lithium aluminium oxide (P63/mmc), at 4 GPa | MS-B86bl | hole mass (harmonic mean over directions) 1.166 m_e
Mo1 S4 Sr1 (I41/amd) | LAK | hole mass (harmonic mean over directions) 2.224 m_e
Al1 Br4 Hg1 (P-1) | rev-vdW-DF2 | hole mass (harmonic mean over directions) 1.116 m_e
C15H26O3S (P1), at 1.5 GPa | DFT-LDA (remark: doubtful) | hole mass (harmonic mean over directions) 5.150 m_e
C7H3ClN2O2 (P-1), at 1.5 GPa | DFT-LDA (remark: doubtful) | hole mass (harmonic mean over directions) 3.894 m_e
O5 Sc2 Zn2 (P-3m1) | AM05 (remark: doubtful) | hole mass (harmonic mean over directions) 1.270 m_e
Cs2 H6 Si1 (Fm-3m), +2% uniaxial strain along [001], other dimensions held | DFT-LDA (remark: doubtful) | hole mass (harmonic mean over directions) 1.490 m_e
Al1 As2 Ga2 P1 (Imm2) | rSCAN | hole mass (harmonic mean over directions) 0.204 m_e
Cl4 Hg1 K2 (C2/m) | GGA-PBEsol (remark: doubtful) | hole mass (harmonic mean over directions) 1.458 m_e
Ga2 S1 Te2 (Imm2), +1.5% biaxial strain in the (100) plane | HLE17 | hole mass (harmonic mean over directions) 0.649 m_e
carbonyl sulphide (R3m), +2% biaxial strain in the (10-10) plane | rVV10 (remark: doubtful) | hole mass (harmonic mean over directions) 3.383 m_e
CsCdN3O6 (R3) | DFT-LDA (remark: doubtful) | hole mass (harmonic mean over directions) 1.403 m_e